| formula | symmetry | method | result |
|---|---|---|---|
| F8Li2UY | I-4, No. 82 | r2SCAN+U | nearest neighbours (Li–F) 1.90 Å; nearest neighbours (Y–F) 2.25 Å; nearest neighbours (U–F) 2.40 Å |
| BaCuPt2 | R3m, No. 160 | r2SCAN meta-GGA | quadrupole coupling size (Cu) 38.2 MHz; highest NQR line (Cu) 19.1 MHz |